First-principles data

| crystal | symmetry | case | theory | remark | result |
|---|---|---|---|---|---|
| scandium sesquioxide | P63mc, no. 186 | at a pressure of 12 GPa | r2SCAN meta-GGA | - | median optical transition energy 7.723 eV |
| YLuCd2P2O2 | P2/m, no. 10 | - | BEEF-vdW | - | median optical transition energy 4.431 eV |
| magnesium ditantalate | C2/m, no. 12 | - | r2SCAN meta-GGA | - | median optical transition energy 9.133 eV |
| K2TiBr4I2 | C2/m, no. 12 | - | MVS | - | median optical transition energy 5.748 eV |
| Cu2CoI4 | Fmm2 | +2.25% biaxial strain in the (001) plane | GGA-PBEsol | doubtful: two programs disagree under PBEsol | median optical transition energy 1.762 eV |
| Ti3Si4C7 | R3m, no. 160 | at a pressure of 1.5 GPa | r2SCAN meta-GGA | - | median optical transition energy 4.301 eV |
| calcium fluoride hydride | P4/nmm, no. 129 | - | WC | - | median optical transition energy 8.387 eV |
| TlYbF3 | Pm-3m | on the lattice of CsYbF3 | HSE06+BSE | - | median optical transition energy 7.044 eV |
| SrPbHf2O6 | Pmma, no. 51 | Pmma ordering, 67% unlike pairs | PBE0 | - | median optical transition energy 9.217 eV |
| Zn5HgSe3Te3 | P3m1, no. 156 | - | HLE16 | - | median optical transition energy 5.140 eV |
| RaPtCl6 | R-3m | - | LAK | - | median optical transition energy 7.629 eV |
| orthorhombic Sb2Se3 | Pnma | - | mBEEF | - | median optical transition energy 2.873 eV |
| KMoOsO6 | P312, no. 149 | at the lattice parameters of KCrOsO6 | r2SCAN meta-GGA | - | median optical transition energy 4.721 eV |
| orthorhombic mercury monoxide | - | - | r2SCAN+D4 | - | median optical transition energy 5.725 eV |
| molybdic anhydride-II | - | - | rev-vdW-DF2 | - | median optical transition energy 5.191 eV |
| α-quartz SiO2 | P3221 | +3.6% shear strain between [11-20] and [0001] | r2SCAN meta-GGA | - | median optical transition energy 14.30 eV; E_strained − E_unstrained 3.064 meV atom⁻¹; stress in shear 2.107 GPa |
| CdPbSeTe | P4/nmm, no. 129 | at a pressure of 1 GPa | MS-B86bl | - | median optical transition energy 2.232 eV |
| chalcopyrite-type CuPN2 | - | (001)-plane biaxial strain: -1.2% | r2SCAN meta-GGA | - | median optical transition energy 8.457 eV; E_strained − E_unstrained 2.787 meV atom⁻¹; average in-plane normal stress (+ tensile, − compressive) -3.635 GPa |
| MgCd2Zn2O5 | I-4m2, no. 119 | (001)-plane biaxial strain: +1.6% | r2SCAN meta-GGA | - | median optical transition energy 6.328 eV; E_strained − E_unstrained 1.420 meV atom⁻¹; average in-plane normal stress (+ tensile, − compressive) 1.067 GPa |
| cation-ordered rocksalt trilithium niobate | - | - | MGGAC | - | median optical transition energy 9.456 eV |
| Mg2Ge5ZnO8 | P4mm, no. 99 | - | rev-vdW-DF2 | - | median optical transition energy 5.045 eV |
| indium(II) oxide | P41212, no. 92 | - | r2SCAN meta-GGA | - | median optical transition energy 5.328 eV |
| C6H12N2O4 | P-1, no. 2 | - | rMGGAC | - | median optical transition energy 12.74 eV |
| LaHfSbO6 | P312, no. 149 | ε_biax = +1% in the (11-20) plane, all other strains zero | GGA-PBEsol | - | median optical transition energy 8.297 eV; E_strained − E_unstrained 2.256 meV atom⁻¹; average in-plane normal stress (+ tensile, − compressive) 2.868 GPa |
| Tl2HfBr5I | I4mm, no. 107 | - | rev-vdW-DF2 | - | median optical transition energy 5.517 eV; hole effective mass (harmonic mean over directions) 0.824 m₀ |
| Hg2ZnSeTe2 | P3m1 | at 4 GPa | TASK | - | median optical transition energy 4.105 eV |
| Ba3ZnSe4 | R-3c, no. 167 | uniaxial strain ε = +1.6% along [0001] | GGA-PBEsol | - | median optical transition energy 5.188 eV; E_strained − E_unstrained 1.331 meV atom⁻¹; axial stress under uniaxial loading (tensile positive) 0.900 GPa |
| KNiO6I | P312, no. 149 | - | HSE06 hybrid DFT | doubtful: two programs disagree under PBEsol | median optical transition energy 6.438 eV |
| BeMg2SeTe2 | Imm2, no. 44 | (010)-plane biaxial strain: +1.2% | GGA-PBEsol | - | median optical transition energy 5.061 eV; E_strained − E_unstrained 1.791 meV atom⁻¹; average in-plane normal stress (+ tensile, − compressive) 0.911 GPa |
| aluminium monoselenide | Pnnm, no. 58 | - | TASK | - | median optical transition energy 6.598 eV |
| CsKI2O6 | Pm, no. 6 | - | r2SCAN meta-GGA | - | median optical transition energy 8.125 eV |
| ordered Mg0.5Cd0.5Te | Amm2, no. 38 | - | SOGGA | - | median optical transition energy 4.409 eV |